Calculated properties

According to r²SCAN, La$_2$ZnSn$_2$ (space group #12) has a number of electrons in occupied 5s states per Sn atom of 1.4, a tin 5s band centre (filled states only, Fermi level at zero) of -7.49 eV, a number of electrons in occupied 5p states per Sn atom of 3.0 and a tin 5p band centre (filled states only, Fermi level at zero) of -2.21 eV.

According to r²SCAN, Sc$_2$ZrCu$_9$ (space group #166) has a number of electrons in occupied 3d states per Sc atom of 1.9, a scandium 3d band centre (filled states only, Fermi level at zero) of -2.14 eV, a number of electrons in occupied 4d states per Zr atom of 3.2, a zirconium 4d band centre (filled states only, Fermi level at zero) of -2.15 eV, a number of electrons in occupied 3d states per Cu atom of 9.7 and a copper 3d band centre (filled states only, Fermi level at zero) of -3.32 eV.